1. c-Si, Tc at a substitutional site (Tc_Si), spin-1/2 center with net charge 0 and nearly D2d geometry: HSE06 hybrid DFT total silicon spin population 0.02 electrons, total technetium spin population 0.98 electrons